Formula & Method & Remark & Work per unit area to rigidly separate the interface [J m⁻²] & Interfacial spacing [Å] & WF of the contact [eV] & Vacuum-level shift ΔE_vac upon sheet adsorption [eV] \\
\hline
1T-TaS2–1L SnO interface & r2SCAN+rVV10 & - & 0.243 & 3.472 & 5.190 & -0.304 \\
As (0001)–1L antimonene interface & r2SCAN+rVV10 & - & 0.235 & 3.429 & 4.360 & -0.200 \\
In (101)–1L WS2 interface & r2SCAN+rVV10 & - & 0.402 & 3.26 & 3.918 & 0.238 \\
monolayer TiS3 on As(01-12) & r2SCAN+rVV10 & - & 0.381 & 3.329 & 4.646 & 0.372 \\
Ta (110)–1L WSSe (S side down) interface & r2SCAN+rVV10 & - & 1.787 & 2.237 & 4.982 & -1.019 \\
NiTe2–1L MoS2 interface & r2SCAN+rVV10 & - & 0.301 & 3.458 & 4.660 & 0.116 \\
monolayer SnS2 on Pb(111) & r2SCAN+rVV10 & - & 0.508 & 2.994 & 3.891 & 1.211 \\
monolayer SnSe2 on Ta(100) & r2SCAN+rVV10 & the sheet didn't stay whole & 7.041 & 1.418 & 3.862 & 1.462 \\